DFT results

At the DFT (PBE) level, monoclinic PbAu2BaO4 in C2/m, No. 12 shows a V/N of 20.2 A^3/atom.